First-principles data

With DFT (r2SCAN), we obtain for CuGaSi2 (Cmmm) a D_calc of 4.57 g/cm³, an energy above the convex hull of competing phases of 46 meV atom⁻¹, an E_coh per atom of 4.03 eV atom⁻¹ and a DOS at the Fermi level of 0.17 per eV per atom. With DFT (r2SCAN), we obtain for Li4SbN3 (Ibca) a D_calc of 3.72 g/cm³, an energy above the convex hull of competing phases of 30 meV atom⁻¹ and an E_coh per atom of 3.35 eV atom⁻¹. With DFT (r2SCAN), we obtain for DyLu2Co9 (R-3m) a D_calc of 10.15 g/cm³, an energy above the convex hull of competing phases of 2 meV atom⁻¹ and a DOS at the Fermi level of 1.01 per eV per atom. With r2SCAN+rVV10, we obtain for Bi2Ge2S5 (P21/m) a D_calc of 5.85 g/cm³, an energy above the convex hull of competing phases of 33 meV atom⁻¹ and an E_coh per atom of 3.53 eV atom⁻¹. With r2SCAN+rVV10, we obtain for TaWMn4AlSn (R3m) a D_calc of 10.01 g/cm³, an energy above the convex hull of competing phases of 104 meV atom⁻¹, an E_coh per atom of 4.76 eV atom⁻¹ and a DOS at the Fermi level of 0.37 per eV per atom. With DFT (r2SCAN), we obtain for iron diboride (Pmmn) a D_calc of 5.65 g/cm³, an energy above the convex hull of competing phases of 65 meV atom⁻¹, an E_coh per atom of 5.79 eV atom⁻¹ and a DOS at the Fermi level of 0.18 per eV per atom. Calculations on CaZr5C3 (P3m1) with DFT (r2SCAN) yield a D_calc of 5.36 g/cm³, an energy above the convex hull of competing phases of 87 meV atom⁻¹, an E_coh per atom of 6.58 eV atom⁻¹ and a DOS at the Fermi level of 0.40 per eV per atom. Calculations on GeS2 (Ibam) with DFT (r2SCAN) yield a D_calc of 2.67 g/cm³, an energy above the convex hull of competing phases of 29 meV atom⁻¹ and an E_coh per atom of 3.64 eV atom⁻¹. Measurements on GeS2 (orthorhombic, Fdd2) find a density of 2.942 g/cm³ (287 K). Measurements on GeS2 (phase not stated) find a cohesive energy of 3.63 eV per atom (heats of formation).